RPBE run on Si diffusion in bulk fcc Cu (remark: the same calculation in r2SCAN missed its lab check) finished: E(substitutional Si) − E(most stable Si state there) = 0.00 eV, energy of the Si_Cu–V_Cu pair relative to the most stable Si state there = 0.91 eV
RPBE run on Si diffusion in the Σ9 symmetric tilt grain boundary of fcc Al with (221) boundary plane and [1-10] tilt axis (remark: the same calculation in r2SCAN missed its lab check) finished: E(substitutional Si) − E(most stable Si state there) = 0.00 eV, energy of the Si_Al–V_Al pair relative to the most stable Si state there = 0.37 eV, relative energy of the Si interstitial or interstitialcy, referenced to the most stable Si state there = 0.19 eV